DFT results

one cesium atom on free-standing monolayer 1H-WS2 with a vacancy of one tungsten and all its six sulfur neighbours by RPBE on r²SCAN+rVV10 geometries (remark: the same calculation in r2SCAN+rVV10 missed its lab check; the empty opening is metastable) -> E_ads at the most favorable site, referenced to the isolated atom, positive for binding 3.04 eV, transition-state energy for penetration relative to the free atom -0.97 eV, most favorable site energy, adatom on the perfect sheet as reference -2.15 eV, transition-state energy for passing through the sheet, relative to an adatom on the pristine sheet -0.08 eV
the gas-phase protolysis Ti(N(CH3)2)3Cp + HCl → Ti(N(CH3)2)3Cl + CpH by ωB97X-D3(BJ) -> bond length r(Ti–C) (reactant 1, reacting bond) 2.39 angstrom, Ti-C Mayer BO (reacting bond, reactant 1) 1.74, Hirshfeld charge of Ti in the first reactant 0.44 e, length of the hydrogen–chlorine bond that reacts in the second reactant 1.28 angstrom, second-reactant Mayer bond order for the H–Cl bond that undergoes reaction 0.99
ZrC [Fm-3m], Co migration by the vacancy mechanism, on C's site, paired with a vacancy of C by PBEsol on r²SCAN geometries (remark: not checked against measurements; activation energies built on it missed their lab check) -> migration barrier in all three dimensions 1.97 eV, highest transition-state energy among the impurity hops, referenced to the ground-state impurity–vacancy complex 0.44 eV
first transition state in the aqueous cleavage of the Ge-Si bond of Ge(OH)3-SiH3 (a cluster model of SiGe) by F⁻ with NH4⁺, 3 further explicit waters, etchant at 1 mol/L, its parts already together, associative path; at this point: Ge-F forms by B3LYP-D4/C-PCM -> Ge(central)–Si(leaving) bond length 2.379 angstrom, absolute value of the imaginary frequency 51 1/cm, length of the forming Ge–F bond 2.521 angstrom, angle between the forming bond and the leaving-group bond 75 degrees
gas-phase formation of In(CH3)2(OOH) and CH4 from In(CH3)3 and H2O2 by protonolysis by ωB97X-D3(BJ) -> bond length r(In–C) (reactant 1, reacting bond) 2.15 angstrom, In-C Mayer BO (reacting bond, reactant 1) 1.03, Hirshfeld charge of In in the first reactant 0.60 e, length of the hydrogen–oxygen bond that reacts in the second reactant 0.97 angstrom, second-reactant Mayer bond order for the H–O bond that undergoes reaction 0.98
reaction Ti(N(CH3)2)Cl* → Ti(N(CH3)2)* + Cl* on Si/Ti-terminated C54-TiSi2(131) (axes a < b < c) by rev-vdW-DF2 (remark: this method missed its lab check; the saddle has no imaginary mode on a rigid slab) -> activation energy from the adsorbed reactant 1.32 eV
Zn4SeS3 [P-43m], Sn on Se's site, an ordered alloy by HSE06 hybrid DFT (remark: a further charge may be stable) -> highest stable charge state 4 e, minimum stable charge q_min -2 e
NH2 adsorbed on Rh(211) precovered with 1.7 (MeCp) per nm², 1.78 nm² cell by optB88-vdW//rev-vdW-DF2 (remark: the same calculation in rev-vdW-DF2 missed its lab check on clean surfaces; the layer has a lower arrangement that the search missed) -> formation energy with NH3(g) and H2(g) as reference states -0.94 eV